* rhombohedral As4 B3 Ga2 N1 [R3m, rhombohedral], keeping the Ga2B3NP4 lattice: r²SCAN mean distance to the nearest neighbour 1.969 Å, mean distance from the As site to its first shell of neighbours 2.106 Å
* rhombohedral Cd4 Hg1 S1 Se4 [R3m, rhombohedral], keeping the HgZn4SSe4 lattice: HSE06 mean distance to the nearest neighbour 2.474 Å, mean distance from the Cd site to its 4 nearest neighbours 2.480 Å
* FeCo3Ni4 [Immm], +1.6% biaxial strain in the (100) plane, other dimensions held: r²SCAN mean distance to the nearest neighbour 2.469 Å, shortest distance from Co to its first shell of neighbours 2.467 Å, longest distance from Co to its first shell of neighbours 2.560 Å
* cubic Co1 Mn2 Si1 [F-43m, cubic], keeping the Mn2CoZn lattice: r²SCAN mean distance to the nearest neighbour 2.558 Å, mean distance from the Si site to its 8 nearest neighbours 2.558 Å
* monoclinic C2H12Ga2N2 [P2_1/c, monoclinic], shear strain of +1.5% between the [001] and [010] directions: HSE06+D3 mean distance to the nearest neighbour 1.229 Å, shortest distance from Ga to its first shell of neighbours 1.569 Å, longest distance from Ga to its first shell of neighbours 1.584 Å
* tetragonal S2 Te1 Y2 [I4/mmm, tetragonal], keeping the Bi2S2Te lattice: r²SCAN mean distance to the nearest neighbour 2.890 Å, mean distance from the Y site to its 4 nearest neighbours 2.663 Å
* rhombohedral Ge5 Si5 Sn4 [R3m, rhombohedral], (0001) biaxial strain, ε_∥ = +2%, ε_⊥ = 0: r²SCAN mean distance to the nearest neighbour 2.522 Å, shortest distance from Ge to its first shell of neighbours 2.415 Å, longest distance from Ge to its first shell of neighbours 2.667 Å
* monoclinic Cr1 Ni4 Te6 Zr1 [Pm, monoclinic], keeping the ZrTiNi4Te6 lattice: r2SCAN+rVV10 (remark: doubtful) mean distance to the nearest neighbour 2.552 Å, mean distance from the Cr site to its 10 nearest neighbours 2.793 Å
* orthorhombic Al1 Ga1 S3 [Cmc2_1, orthorhombic], (010) biaxial strain, ε_∥ = -2.25%, ε_⊥ = 0: HSE06+D3 mean distance to the nearest neighbour 2.251 Å, shortest distance from Al to its first shell of neighbours 2.328 Å, longest distance from Al to its first shell of neighbours 2.458 Å
* Na5NpO6 [C2/m], +2.25% biaxial strain in the (100) plane, other dimensions held: r²SCAN mean distance to the nearest neighbour 2.180 Å, shortest distance from O to its first shell of neighbours 2.001 Å, longest distance from O to its first shell of neighbours 2.051 Å
* CoNi5S8 [F-43m], +2.4% uniaxial strain along [110], other dimensions held: r²SCAN mean distance to the nearest neighbour 2.193 Å, shortest distance from S to its first shell of neighbours 2.140 Å, longest distance from S to its first shell of neighbours 2.304 Å
* trigonal Co8 Mo1 Ti2 W1 [P3m1, trigonal], shear strain of +3.6% between the [0001] and [1-100] directions: r²SCAN (remark: doubtful) mean distance to the nearest neighbour 2.432 Å, shortest distance from Co to its first shell of neighbours 2.312 Å, longest distance from Co to its first shell of neighbours 2.407 Å
* monoclinic As4 Hf1 Ni4 Zr2 [Pm, monoclinic], keeping the HfZr2Pd4As4 lattice: r²SCAN mean distance to the nearest neighbour 2.545 Å, mean distance from the Ni site to its first shell of neighbours 2.752 Å
* tetragonal Co2 W1 Zn1 [P4/mmm, tetragonal], (001) biaxial strain, ε_∥ = -2.4%, ε_⊥ = 0: r²SCAN mean distance to the nearest neighbour 2.470 Å, shortest distance from Zn to its first shell of neighbours 2.443 Å, longest distance from Zn to its first shell of neighbours 2.637 Å
* tetragonal Lu1 Si1 Sm1 [I4/mmm, tetragonal], keeping the SmScSi lattice: PBEsol mean distance to the nearest neighbour 2.941 Å, mean distance from the Lu site to its 8 nearest neighbours 2.945 Å
* hexagonal Co7 Ti1 [P-6m2, hexagonal], (0001) biaxial strain, ε_∥ = +1.5%, ε_⊥ = 0: PBEsol (remark: doubtful) mean distance to the nearest neighbour 2.461 Å, shortest distance from Co to its first shell of neighbours 2.429 Å, longest distance from Co to its first shell of neighbours 2.622 Å
* orthorhombic Bi2 O6 Zn1 [Pnnm, orthorhombic], keeping the NiBi2O6 lattice: r²SCAN mean distance to the nearest neighbour 2.052 Å, mean distance from the Zn site to its 6 nearest neighbours 2.051 Å
* tetragonal Cr1 Pt1 [P4/mmm, tetragonal], uniaxial strain ∥ [001]: -3%, transverse dimensions constant: PBEsol mean distance to the nearest neighbour 2.637 Å, shortest distance from Pt to its first shell of neighbours 2.637 Å, longest distance from Pt to its first shell of neighbours 2.655 Å
* monoclinic Cu2 La1 Lu1 O5 [Cm, monoclinic], uniaxial strain ∥ [010]: +3.6%, transverse dimensions constant: r²SCAN mean distance to the nearest neighbour 2.016 Å, shortest distance from Lu to its first shell of neighbours 2.220 Å, longest distance from Lu to its first shell of neighbours 2.740 Å
* pyrite-type tin dioxide [Pa-3, cubic], shear strain of +3.38% between the [110] and [001] directions: HSE06 mean distance to the nearest neighbour 2.065 Å, shortest distance from O to its first shell of neighbours 2.053 Å, longest distance from O to its first shell of neighbours 2.109 Å
* monoclinic Fe2 Mn1 [C2/m, monoclinic], uniaxial strain ∥ [010]: +3%, transverse dimensions constant: PBEsol mean distance to the nearest neighbour 2.438 Å, shortest distance from Mn to its first shell of neighbours 2.439 Å, longest distance from Mn to its first shell of neighbours 2.495 Å
* trigonal S3 Se2 Te1 Ti3 [P3m1, trigonal], keeping the Hf3S3Se2Te lattice: r2SCAN+D3(BJ) mean distance to the nearest neighbour 2.550 Å, mean distance from the Ti site to its first shell of neighbours 2.522 Å
* monoclinic As2 Bi6 Ge3 Sb1 [C2/m, monoclinic], keeping the Sn3Bi6SbAs2 lattice: r²SCAN mean distance to the nearest neighbour 3.058 Å, mean distance from the Ge site to its 6 nearest neighbours 3.077 Å
* tetragonal Fe2 O1 Sc1 [I4_1/amd, tetragonal], keeping the Fe2InO lattice: PBEsol mean distance to the nearest neighbour 2.112 Å, mean distance from the Sc site to its 20 nearest neighbours 3.304 Å
* monoclinic Mo7 W5 [P2/m, monoclinic], (001) biaxial strain, ε_∥ = +2%, ε_⊥ = 0: r²SCAN mean distance to the nearest neighbour 2.743 Å, shortest distance from Mo to its first shell of neighbours 2.741 Å, longest distance from Mo to its first shell of neighbours 2.795 Å
* orthorhombic Pd2 Pt2 Si1 [Cmmm, orthorhombic], keeping the Ni2Pd2Si lattice: r²SCAN mean distance to the nearest neighbour 2.315 Å, mean distance from the Pt site to its 11 nearest neighbours 2.626 Å
* willemite-II Si3N4 [I-43d], +1.5% biaxial strain in the (001) plane, other dimensions held: PBEsol mean distance to the nearest neighbour 1.764 Å, shortest distance from Si to its first shell of neighbours 1.763 Å, longest distance from Si to its first shell of neighbours 1.766 Å
* IrNiCu3Al5 [Cm], +3% shear strain between [100] and [010]: r²SCAN mean distance to the nearest neighbour 2.446 Å, shortest distance from Al to its first shell of neighbours 2.428 Å, longest distance from Al to its first shell of neighbours 2.960 Å
* orthorhombic Ga1 Ni1 Ta1 [Cmcm, orthorhombic], (010) biaxial strain, ε_∥ = -3%, ε_⊥ = 0: r²SCAN mean distance to the nearest neighbour 2.482 Å, shortest distance from Ta to its first shell of neighbours 2.536 Å, longest distance from Ta to its first shell of neighbours 2.873 Å
* orthorhombic Ga5 N3 O3 [Pmm2, orthorhombic], keeping the Al5N3O3 lattice: r²SCAN mean distance to the nearest neighbour 1.842 Å, mean distance from the Ga site to its 4 nearest neighbours 1.876 Å
* orthorhombic Ir5 Mn2 Rh5 [Pmmm, orthorhombic], shear strain of +1.5% between the [010] and [100] directions: PBEsol mean distance to the nearest neighbour 2.650 Å, shortest distance from Mn to its first shell of neighbours 2.650 Å, longest distance from Mn to its first shell of neighbours 2.695 Å
* trigonal Al4 Ga4 S4 Se1 Te3 [P3m1, trigonal], uniaxial strain ∥ [11-20]: -4.5%, transverse dimensions constant: HSE06+D3 mean distance to the nearest neighbour 2.406 Å, shortest distance from Te to its first shell of neighbours 2.571 Å, longest distance from Te to its first shell of neighbours 2.597 Å